AgCa2N (0 0 1) surface (Cmcm), 4.9 Å thick layer
functional: vdW-DF-C09
surface energy γ: 0.9 J/m²